DFT results

[optB86b-vdW] ordered SnSe0.8S0.2 (space group R-3m): density = 5.86 g/cm³, E_hull (compound itself excluded from the hull) = 14 meV atom⁻¹, DOS at the Fermi level = 0.01 per eV per atom
[r2SCAN+rVV10] TmSbTe (space group P4/nmm): density = 8.59 g/cm³, E_hull (compound itself excluded from the hull) = -30 meV atom⁻¹, DOS at the Fermi level = 0.21 per eV per atom
[r2SCAN] Y2PaRu2 (space group Immm): density = 8.86 g/cm³, cohesive energy per atom = 5.99 eV/atom, DOS at the Fermi level = 1.011 per eV per atom
[r2SCAN] V2O (space group P42/mnm), no spin: density = 6.12 g/cm³, cohesive energy per atom = 5.40 eV/atom, DOS at the Fermi level = 0.549 per eV per atom
[r2SCAN+U] LiTiO2 (space group Fddd): density = 3.95 g/cm³, E_hull (compound itself excluded from the hull) = 7 meV atom⁻¹; vs experimental value: LiTiO2 (Fm-3m): density = 3.8 g/cm³ (powder, cubic, disordered Li and Ti)
[PBEsol] ordered Ta0.5Nb2.5Ga (space group P-4m2): density = 9.70 g/cm³, E_hull (compound itself excluded from the hull) = 61 meV atom⁻¹, DOS at the Fermi level = 1.56 per eV per atom
[r2SCAN] NiZn2Ga (space group P63/mmc): density = 7.85 g/cm³, E_hull (compound itself excluded from the hull) = 36 meV atom⁻¹, cohesive energy per atom = 2.83 eV/atom, DOS at the Fermi level = 0.24 per eV per atom
[r2SCAN+rVV10] HgIn2Se4 (space group P-42m): density = 6.19 g/cm³, E_hull (compound itself excluded from the hull) = -12 meV atom⁻¹, cohesive energy per atom = 2.98 eV/atom; vs experimental value: HgIn2Se4 (defect chalcopyrite, I-4): density = 6.3 g/cm³
[r2SCAN] WRe (space group P4/nmm): density = 19.97 g/cm³, E_hull (compound itself excluded from the hull) = 104 meV atom⁻¹, cohesive energy per atom = 7.66 eV/atom, DOS at the Fermi level = 0.74 per eV per atom
[r2SCAN] LaY2Ga (space group P4/mmm): density = 5.54 g/cm³, E_hull (compound itself excluded from the hull) = 73 meV atom⁻¹, cohesive energy per atom = 4.09 eV/atom, DOS at the Fermi level = 0.55 per eV per atom
[r2SCAN] Hg2In4Bi (space group P-1): density = 9.29 g/cm³, cohesive energy per atom = 1.81 eV/atom, DOS at the Fermi level = 0.408 per eV per atom
[r2SCAN+rVV10] CdTiSnSe4Br2 (space group P3m1): density = 5.42 g/cm³, E_hull (compound itself excluded from the hull) = 39 meV atom⁻¹, cohesive energy per atom = 3.50 eV/atom
[r2SCAN+rVV10] AlTeBr (space group Pnnm): density = 4.09 g/cm³, E_hull (compound itself excluded from the hull) = -24 meV atom⁻¹, cohesive energy per atom = 3.45 eV/atom
[r2SCAN] SrAl5Si (space group P4/mmm): density = 2.81 g/cm³, E_hull (compound itself excluded from the hull) = 318 meV atom⁻¹, cohesive energy per atom = 3.40 eV/atom, DOS at the Fermi level = 0.39 per eV per atom
[r2SCAN] HoCo2B2 (space group I4/mmm): density = 8.77 g/cm³, E_hull (compound itself excluded from the hull) = -43 meV atom⁻¹, DOS at the Fermi level = 0.28 per eV per atom
[r2SCAN] Sr5Pd4S (space group Immm): density = 5.39 g/cm³, E_hull (compound itself excluded from the hull) = 35 meV atom⁻¹, cohesive energy per atom = 3.78 eV/atom, DOS at the Fermi level = 0.12 per eV per atom
[r2SCAN] InTiNbO6 (space group P42nm): density = 5.58 g/cm³, E_hull (compound itself excluded from the hull) = 51 meV atom⁻¹, cohesive energy per atom = 6.11 eV/atom
[optB86b-vdW] CsNdCuTe3 (space group P21/m): density = 5.50 g/cm³, E_hull (compound itself excluded from the hull) = 72 meV atom⁻¹, DOS at the Fermi level = 0.52 per eV per atom
[r2SCAN+rVV10] tetragonal WSi2: density = 9.95 g/cm³, E_hull (compound itself excluded from the hull) = -107 meV atom⁻¹, cohesive energy per atom = 6.34 eV/atom, DOS at the Fermi level = 0.06 per eV per atom; vs experimental value: density = 9.86 g/cm³
[r2SCAN] Ba3SiO (space group I4/mcm): density = 4.91 g/cm³, E_hull (compound itself excluded from the hull) = 11 meV atom⁻¹, cohesive energy per atom = 4.11 eV/atom
[r2SCAN] MgHfB4 (space group P6/mmm): density = 6.93 g/cm³, E_hull (compound itself excluded from the hull) = 29 meV atom⁻¹, cohesive energy per atom = 6.07 eV/atom, DOS at the Fermi level = 0.11 per eV per atom
[PBEsol] Hf3O (space group P-31m): density = 13.61 g/cm³, E_hull (compound itself excluded from the hull) = 26 meV atom⁻¹, DOS at the Fermi level = 0.57 per eV per atom
[r2SCAN] antiperovskite Co3SnC (space group Pm-3m): density = 9.13 g/cm³, E_hull (compound itself excluded from the hull) = 148 meV atom⁻¹, cohesive energy per atom = 4.86 eV/atom, DOS at the Fermi level = 0.33 per eV per atom
[r2SCAN+U] LiIrMo3O8 (space group P63mc): density = 7.25 g/cm³, E_hull (compound itself excluded from the hull) = 158 meV atom⁻¹
[r2SCAN+rVV10] Cu3HfTe3I (space group R3m): density = 6.76 g/cm³, E_hull (compound itself excluded from the hull) = 68 meV atom⁻¹, cohesive energy per atom = 3.92 eV/atom
[r2SCAN] Au5Sn6 (space group C2/m): density = 10.23 g/cm³, E_hull (compound itself excluded from the hull) = 76 meV atom⁻¹, cohesive energy per atom = 3.38 eV/atom, DOS at the Fermi level = 0.41 per eV per atom
[r2SCAN+rVV10] MgBeSe2 (space group P-4m2): density = 3.73 g/cm³, E_hull (compound itself excluded from the hull) = 89 meV atom⁻¹, cohesive energy per atom = 3.90 eV/atom
[r2SCAN+rVV10] TaNi2TeSe (space group Pnma): density = 9.08 g/cm³, E_hull (compound itself excluded from the hull) = -7 meV atom⁻¹, cohesive energy per atom = 5.18 eV/atom, DOS at the Fermi level = 0.52 per eV per atom
[r2SCAN] W3FeB3 (space group Cmcm): density = 14.69 g/cm³, E_hull (compound itself excluded from the hull) = 5 meV atom⁻¹, cohesive energy per atom = 7.11 eV/atom, DOS at the Fermi level = 0.37 per eV per atom
[r2SCAN] Zn2Ge5N8 (space group P-42m): density = 5.82 g/cm³, E_hull (compound itself excluded from the hull) = 101 meV atom⁻¹, cohesive energy per atom = 4.20 eV/atom
[r2SCAN] beta-GaAlO3: density = 4.89 g/cm³, E_hull (compound itself excluded from the hull) = 2 meV atom⁻¹, cohesive energy per atom = 5.69 eV/atom
[r2SCAN+U] VBO4 (space group P3121): density = 2.94 g/cm³